Computed values

formula  symmetry  system  method  remark  result
gas-phase reaction Hf(CH3)2Cp2 + cyclo[OSiH2OSiH2OSiH2OSiH2] → Hf(OSiH2OSiH2OSiH2OSiH2CH3)(CH3)Cp2  -  second reactant: a molecular model of a siloxane ring of four Si; surface modeled: silica  PW6B95-D3(BJ)//ωB97X-D3(BJ)  not checked against measurements  H(TS) − H(separated reactants) at 298 K on the singlet (S = 0) surface 46.2 kJ mol⁻¹
InGaZnO₄  P2/m, monoclinic  gold-on-gallium substitution, with its cations ordered, net spin 0 μB at charge 0 and 1 μB at charge -1  HISS + one-dimensional multiphonon theory with HSE06 coupling  such values missed their lab check badly, and real capture can be far faster  σn (direct multiphonon, 300 K, q = 0) 1.2e-15 cm²